According to DSH+SOC, rhombohedral Ba$_2$AuO$_2$Cl (space group No. 166) ((11-20) biaxial strain, ε = +1%) has a calculated smallest valence-to-conduction band gap at the same k-point of 5.026 eV.
According to r2SCAN, Y3Sc2In2N7 (space group R-3m) has a lowest Γ-point phonon frequency excluding acoustic modes (imaginary reported as negative) of 64.15 cm^-1, an average lattice thermal conductivity at 300 K of 8.627 W m⁻¹ K⁻¹, a lattice thermal conductivity perpendicular to the c axis at 300 K of 9.554 W m⁻¹ K⁻¹, a lattice thermal conductivity parallel to c (300 K) of 6.772 W m⁻¹ K⁻¹ and an average lattice thermal conductivity of the isotopically pure crystal at 300 K of 8.631 W m⁻¹ K⁻¹.